First-principles data

Within rSCAN, spinel CdCr2O4 [Fd-3m, no. 227] is found to have a largest local spin magnetic moment μ_spin of 2.907 μ_B.
Within rSCAN, Mg2GeSiN4 [Pc, no. 7] (+1% uniaxial strain parallel to [100]) is found to have a calculated Eg^dir of 4.369 eV.